DFT results

With r2SCAN+rVV10, we obtain for atomic N adsorbed on clean Ru(10-10) (coverage 1.09 per nm²) an E_def,surf of 0.17 eV, an interaction term of the adsorption energy, with adsorbate and surface in their deformed geometries of -5.81 eV, a non-local van der Waals contribution to the adsorption energy of -0.13 eV, a ΔE_ZPE on adsorption of 0.09 eV and a maximum harmonic frequency of the adsorbate of 572 1/cm.
Calculations on two-layer CdI2 in parallel orientation (bottom layer AbC, top layer BcA) (sites lettered from the bottom, anions in capitals) with r2SCAN+rVV10 (remark: not checked against measurements) yield an interlayer sliding energy measured from the AbC AbC registry of 1.57 meV per unit cell.
Calculations on Ca on Al's site next to interstitial Cu in α-Al2O3 (R-3c) (charge 0, atom: Ca with 6 O at 2.06 to 2.40 Å, part of the defect) with HSE06 ΔSCF on r2SCAN geometries (remark: such values missed their lab check, which had only other elements) yield a Ca 2p core-level shift with respect to Ca_Al in the -1 charge state of 0.67 eV.
Calculations on an O atom (bonded to 2 In and 2 Zn at 1.93 to 2.22 Å) in amorphous 3:2:1 indium-gallium-zinc oxide (defect-free, quenched sample 4) with HSE06 on r2SCAN geometries (remark: such values missed their lab check; a learned potential made the glass) yield a ¹⁷O QCC (C_Q) of 2.63 MHz.
With HSE06 ΔSCF on r2SCAN geometries, we obtain for the Mg_Zr–Ta_Zr center in m-ZrO2 (charge -1, atom: Ta with 7 O at 1.95 to 2.26 Å, part of the defect) (remark: such values missed their lab check, which had only other elements; the frozen core may make Ta's shifts 10 to 20% too large) a Ta 4f core-level shift with respect to Ta_Zr in the +1 charge state of -0.52 eV.
With HSE06 on r2SCAN geometries, we obtain for the recoil ejection of SiBr from the surface of Si(111), with one H on each top Si atom, then modified (H replaced by Br: 2.6 per nm²) (kick along the outward normal to the group SiBr as a whole, which has 3 Si-Si bonds to the surface and whose Si lies 2.25 Å below the highest atom, 1.15 nm² cell at 0 K) (remark: the same calculation in r2SCAN missed its lab check on differences between elements' cohesive energies) a frozen-fragment dissociation energy for loss of neutral SiBr of 6.42 eV.
With rev-vdW-DF2, we obtain for CH3CH(CH3)CH3 adsorbed on Al-terminated γ-TiAl(110) precovered with 4.4 Al(CH3) per nm² (1.37 nm² cell) a C-C bond length of the adsorbed species of 1.53 Å.
Calculations on the Be_C–H_i center in cubic C (Fd-3m, no. 227) (net spin 1 μB at charge 0 and 0 μB at charge -1) with HSE06 (remark: the carrier changes its orbital on the way; such barriers missed their lab check, and real ones can be far lower) yield an activation barrier for capture of a hole at charge -1, Marcus model of 0.20 eV.